Computed values

crystal & symmetry & method & remark & Mg6Bi2N–Mg6Sb2N mixing energy (Fm-3m endmembers as reference) [meV atom⁻¹] \\
\hline
Mg6BiSbN & F-43m, no. 216 & LDA & doubtful: it includes the strain energy of another functional's geometry & 2.716 \\